{"formula": "cubic AlNi", "sg": "No. 221", "case": "off-center substitutional N at the Ni site", "xc": "r²SCAN", "remark": "not checked against measurements", "relative formation energy of N (most stable site = 0) under extreme Ni-rich conditions, at which a native defect forms at no energy cost [eV]": 0.02, "relative formation energy of N (most stable site = 0) under extreme Al-rich conditions, at which a native defect forms at no energy cost [eV]": 0.00, "formation energy above that of the most favorable N site, for chemical potentials at the middle of their allowed range [eV]": 0.00}
{"formula": "Ge-substituted HfO2 (monoclinic, P21/c) with a Ge cation fraction of 25%", "case": "cell and ions relaxed to zero stress, single Hf24Ge8O64 SQS cell", "xc": "r2SCAN+rVV10", "remark": "the monoclinic phase is strongly distorted", "monoclinic angle [°]": 96.4, "volume/cation [Å^3]": 33.08}
{"formula": "HF on the bare surface of amorphous InGaZnO4", "case": "coverage 0.86 per nm², reacted: split into F (on In and Zn) and H (on O), 1 F-H bond opened", "xc": "ωB97M-V//r2SCAN+rVV10", "remark": "not checked against measurements; one small patch, and a learned potential made the glass; other products may be lower", "adsorption energy with surface reaction, referenced to the gas-phase molecule (exothermic negative) [eV]": -1.89}
{"formula": "tetragonal HgHf2", "sg": "No. 139", "case": "r2SCAN-optimized geometry", "xc": "r²SCAN", "remark": "the lattice has imaginary phonons at 295 K in one or more functionals", "specific Sharvin conductance, (001) plane [×10¹⁵ S/m²]": 0.406, "specific Sharvin conductance, (100) plane [×10¹⁵ S/m²]": 0.557, "specific Sharvin conductance, (110) plane [×10¹⁵ S/m²]": 0.599, "specific Sharvin conductance, (101) plane [×10¹⁵ S/m²]": 0.547, "specific Sharvin conductance, (111) plane [×10¹⁵ S/m²]": 0.591}
{"formula": "gas-phase reaction NbO(NEt2)3 → NbO(NEt2)2 + NEt2", "xc": "PBE0-D3(BJ)", "d(Nb-N) to the leaving ligand in the reactant [Å]": 2.001, "Wiberg-Mayer bond order to the leaving group (total)": 0.93, "relaxed force constant of the breaking bond [N/m]": 302, "Bader fragment charge of the leaving ligand before dissociation [e]": -0.51, "electronic bond dissociation energy without fragment relaxation [kJ mol⁻¹]": 389}
{"formula": "non-crystalline SiO2 with 4.1 surface OH per nm²", "case": "reaction O-H* + SiMe3(OMe) → O-SiMe3* + MeOH (first ligand exchange), 1.45 nm² supercell", "xc": "r2SCAN+rVV10", "remark": "this method missed its lab check on barriers; one patch of a glass that a learned potential made", "activation energy from the adsorbed state [eV]": 1.44, "ETS − E(separated reactants) [eV]": 0.40, "ΔE‡_rev (adsorbed products) [eV]": 1.24, "overall energy barrier including desorption (largest rise from any state to a later one) [eV]": 1.44}
{"formula": "B + Cs system (two neutral atoms in free space)", "case": "lowest electronic state found, head-on collision, vs. center-of-mass energy", "xc": "scalar-relativistic PBE0", "remark": "not checked against measurements", "r_min(E = 1 eV) [Å]": 1.933, "r_min(E = 3 eV) [Å]": 1.750, "r_min(E = 10 eV) [Å]": 1.471, "r_min(E = 30 eV) [Å]": 1.202, "r_min(E = 100 eV) [Å]": 0.897, "r_min(E = 300 eV) [Å]": 0.639}
{"formula": "gas-phase dissociative ionization e⁻ + Ir(NMe2)3 → Ir(NMe2)2⁺ + NMe2 + 2 e⁻", "xc": "r2SCAN-D4//ωB97X-D3(BJ)", "remark": "not checked against measurements; a ground state's spin is unsure", "reaction threshold energy from thermochemistry at 0 K [eV]": 9.83}